Computed values

cristobalite-type boron phosphate (I-4); HSE03; theoretical largest energy gap near the Fermi level 8.822 eV; theoretical energy of the lowest unoccupied state relative to the highest occupied state 8.822 eV
Zn3InAlO6 (R3m); GGA-PBE; theoretical largest energy gap near the Fermi level 1.411 eV; theoretical energy of the lowest unoccupied state relative to the highest occupied state 1.411 eV
MgCdZn2S4 (R3m); GGA-PBE; theoretical largest energy gap near the Fermi level 1.910 eV; theoretical energy of the lowest unoccupied state relative to the highest occupied state 1.910 eV
Cd3ZnS4 (P3m1), neutral Cd vacancy (site 2 of 3), 32-atom cell; revPBE; theoretical largest energy gap near the Fermi level 1.515 eV; theoretical energy of the lowest unoccupied state relative to the highest occupied state 0.000 eV